Calculated properties

hybrid DFT (HSE06) run on Ca10N4Se3S (P1, no. 1) finished: mean interatomic distance between sulfur and its 7 nearest neighbouring atoms = 2.917 Å
DFT-PBEsol run on Pd2FeSeS (Ima2, no. 46) finished: mean interatomic distance between sulfur and its 7 nearest neighbouring atoms = 2.471 Å
hybrid DFT (HSE06) run on Ca10N4SeS3 (P1, no. 1) finished: mean interatomic distance between sulfur and its 7 nearest neighbouring atoms = 2.902 Å